Si, O interstitial, q = 0, point group C2 | RPBE at r2SCAN's lattice | average distance between the defect O and its 2 neighbouring Si atoms in a supercell of 64 lattice sites sampled at a single k-point 1.636 Å